Computed values

Compound & Space group & experimental value & Functional & Remark & Result \\
\hline
BiAm₃O₃ & C2/m & - & r2SCAN & - & second-order elastic constant C11 111 GPa; second-order elastic constant C12 67.5 GPa; second-order elastic constant C13 50.5 GPa; second-order elastic constant C22 137 GPa; second-order elastic constant C23 65.0 GPa; second-order elastic constant C33 115 GPa \\
SrAu2ZnSn & I-4m2 & - & r2SCAN & - & second-order elastic constant C11 93.6 GPa; second-order elastic constant C12 47.9 GPa; second-order elastic constant C13 69.6 GPa; second-order elastic constant C33 101 GPa; second-order elastic constant C44 25.2 GPa; second-order elastic constant C66 16.3 GPa \\
Sc₄As₂SeS & P2/m & - & r2SCAN & - & second-order elastic constant C46 18.4 GPa \\
Ca₂ZrMoO₆ & P2₁/c & - & r²SCAN+U & - & second-order elastic constant C11 261 GPa; second-order elastic constant C12 146 GPa; second-order elastic constant C13 90.3 GPa; second-order elastic constant C22 300 GPa; second-order elastic constant C23 89.4 GPa; second-order elastic constant C33 322 GPa \\
K₄Mo₂O₆S₂·3H₂O & C2/c & - & r2SCAN & - & second-order elastic constant C44 12.0 GPa; second-order elastic constant C55 8.4 GPa; second-order elastic constant C66 7.0 GPa; second-order elastic constant C15 3.2 GPa; second-order elastic constant C25 -0.2 GPa; second-order elastic constant C35 -0.5 GPa \\
RhNbO₄ & P2/c & - & r2SCAN & - & second-order elastic constant C46 43.5 GPa \\
Ag₂Au & Cm & - & r2SCAN & - & second-order elastic constant C46 -0.1 GPa \\
BiSn₃Se₆ & P2₁/m & - & r²SCAN+rVV10 & - & second-order elastic constant C46 9.2 GPa \\
FrLi₂P & Pmmn & - & r²SCAN+rVV10 & - & second-order elastic constant C11 70.4 GPa; second-order elastic constant C12 7.1 GPa; second-order elastic constant C13 5.1 GPa; second-order elastic constant C22 33.9 GPa; second-order elastic constant C23 18.6 GPa; second-order elastic constant C33 41.8 GPa \\
C₇H₆BFO₂ & P1̄ & - & r²SCAN+rVV10 & - & second-order elastic constant C24 0.5 GPa; second-order elastic constant C25 -0.6 GPa; second-order elastic constant C26 5.5 GPa; second-order elastic constant C34 4.6 GPa; second-order elastic constant C35 -7.9 GPa; second-order elastic constant C36 -3.4 GPa \\
potassium chromite & P6₃/mmc & - & r²SCAN+U & - & second-order elastic constant C11 258 GPa; second-order elastic constant C12 75.3 GPa; second-order elastic constant C13 59.0 GPa; second-order elastic constant C33 250 GPa; second-order elastic constant C44 60.3 GPa \\
AgAlSeS & Cc & - & r2SCAN & - & second-order elastic constant C11 95.8 GPa; second-order elastic constant C12 40.9 GPa; second-order elastic constant C13 54.1 GPa; second-order elastic constant C22 98.2 GPa; second-order elastic constant C23 55.9 GPa; second-order elastic constant C33 74.2 GPa \\
CrPS₃ & Pnma & - & r²SCAN+rVV10 & - & second-order elastic constant C44 20.3 GPa; second-order elastic constant C55 16.9 GPa; second-order elastic constant C66 33.3 GPa \\
BaPd₂Ge & Pmmn & - & r2SCAN & - & second-order elastic constant C11 129 GPa; second-order elastic constant C12 43.9 GPa; second-order elastic constant C13 37.1 GPa; second-order elastic constant C22 91.1 GPa; second-order elastic constant C23 42.9 GPa; second-order elastic constant C33 82.8 GPa \\
MgZr6Te2 & P-62m & - & r2SCAN & - & second-order elastic constant C11 170 GPa; second-order elastic constant C12 87.5 GPa; second-order elastic constant C13 74.1 GPa; second-order elastic constant C33 136 GPa; second-order elastic constant C44 51.4 GPa \\
Ba₃Ti₂MoO₉ & C2/m & - & r²SCAN+U & - & second-order elastic constant C11 307 GPa; second-order elastic constant C12 101 GPa; second-order elastic constant C13 114 GPa; second-order elastic constant C22 335 GPa; second-order elastic constant C23 95.6 GPa; second-order elastic constant C33 321 GPa \\
CoGeOS & P2₁/m & - & r²SCAN+rVV10 & elastically unstable & second-order elastic constant C11 115 GPa; second-order elastic constant C12 82.5 GPa; second-order elastic constant C13 12.8 GPa; second-order elastic constant C22 103 GPa; second-order elastic constant C23 4.4 GPa; second-order elastic constant C33 25.6 GPa \\
zinc blende ZnTe & - & C11 71.3 GPa (cubic), C12 40.8 GPa (zincblende, 298 K), C44 31.3 GPa (B3, single crystal, 295 K) & r²SCAN+rVV10 & - & second-order elastic constant C11 73.7 GPa; second-order elastic constant C12 41.4 GPa; second-order elastic constant C44 34.0 GPa \\
CrSbTe4 & C2/m & - & r²SCAN+rVV10 & - & second-order elastic constant C46 -7.3 GPa \\
Mg₄Pd₂In₅ & P2/m & - & r2SCAN & - & second-order elastic constant C11 99.5 GPa; second-order elastic constant C12 40.6 GPa; second-order elastic constant C13 42.7 GPa; second-order elastic constant C22 84.7 GPa; second-order elastic constant C23 35.3 GPa; second-order elastic constant C33 104 GPa \\
Sr₃Rh₂Bi₄ & C2/m & - & r²SCAN+rVV10 & - & second-order elastic constant C44 14.0 GPa; second-order elastic constant C55 15.2 GPa; second-order elastic constant C66 34.8 GPa; second-order elastic constant C15 6.7 GPa; second-order elastic constant C25 5.8 GPa; second-order elastic constant C35 -5.8 GPa \\
WPt₉In₂ & P4/mmm & - & r2SCAN & - & second-order elastic constant C11 325 GPa; second-order elastic constant C12 202 GPa; second-order elastic constant C13 189 GPa; second-order elastic constant C33 310 GPa; second-order elastic constant C44 94.5 GPa; second-order elastic constant C66 109 GPa \\
h-BN-type zinc(II) oxide & - & - & r2SCAN & - & second-order elastic constant C11 232 GPa; second-order elastic constant C12 168 GPa; second-order elastic constant C13 118 GPa; second-order elastic constant C33 169 GPa; second-order elastic constant C44 63.2 GPa \\
C₁₆H₁₄Cl₂Cu₂N₂O₂ & P2₁/c & - & r²SCAN+rVV10 & - & second-order elastic constant C44 11.4 GPa; second-order elastic constant C55 10.4 GPa; second-order elastic constant C66 8.8 GPa; second-order elastic constant C15 8.8 GPa; second-order elastic constant C25 -1.5 GPa; second-order elastic constant C35 -1.4 GPa \\